crystal & system & functional & remark & result \\
\hline
amorphous In-Zn oxide (In:Zn = 1:2) & Zn atom (bonded to 4 O; 3.89 Å from the defect) at interstitial H (charge -1; as H on metal; nearest metals Zn at 1.8 Å, In at 1.9 Å, In at 2.3 Å, Zn at 2.8 Å and Zn at 3.2 Å) & LAK on r2SCAN geometries & such values missed their lab check; a learned potential made the glass; usually not the lowest form at this charge; includes a lasting rearrangement of the glass & quadrupole coupling C_Q of ⁶⁷Zn 28.4 MHz \\
amorphous Ga-Zn oxide (Ga:Zn = 1:5) & Zn atom (bonded to 4 O; 3.19 Å from the defect) at interstitial H (charge -1; as H on metal; nearest metals Zn at 1.6 Å, Zn at 1.6 Å, Zn at 2.8 Å, Zn at 2.9 Å and Zn at 3.2 Å) & r2SCAN & such values missed their lab check; a learned potential made the glass; usually not the lowest form at this charge; includes a lasting rearrangement of the glass & quadrupole coupling C_Q of ⁶⁷Zn -14.8 MHz; field-gradient asymmetry η 0.56 \\